DFT results

Na₈TiSiO₈ (space group P1) / DFT-PBEsol / energy of mixing from Na4SiO4 and Na4TiO4 in the P-1 structure 3.514 meV/atom